DFT results

CrRhPtPd (space group P4mm, No. 99) by LDA → magnetic moment per atom 0.00 μB per atom
Ti₃Se₂Te₄ (space group P6̄m2, No. 187) by HSE06 (remark: doubtful) → computed lowest direct band-gap energy E_dir 0.708 eV
Hf₆RuRh (space group I4/mmm, No. 139) by BLYP → formation enthalpy -0.41 eV/atom
orthorhombic calcium zirconate, at a pressure of 8 GPa by DD-r2SCANH → computed energy band gap 6.59 eV
SrMgPd₂Zn (space group I4̄m2, No. 119) by PET-MAD-S 1.6 (machine-learned potential) → C44 26.96 GPa, Hill-averaged Poisson ratio 0.340, longitudinal acoustic velocity (polycrystalline average) 3.927 km/s, transverse sound velocity vt of the polycrystalline aggregate 1.932 km/s, θD^el 235.1 K
MgPd₃ (space group Pmmn, No. 59), at a pressure of 6 GPa by PBEsol → computed energy band gap 0.00 eV
MoCr₃Al₂C₂ (space group P3m1, No. 156), under biaxial strain of +1% in the (101̄0) plane, other dimensions fixed by PET-OMat-S (machine-learned potential) → energy difference ΔE with respect to the unstrained lattice 2.955 meV atom⁻¹, mean biaxial stress (tension positive) 3.949 GPa
cubic CsPbBr3 (space group Pm-3m) by SevenNet-0 (machine-learned potential) → ΔE relative to Pnma 20.97 meV atom⁻¹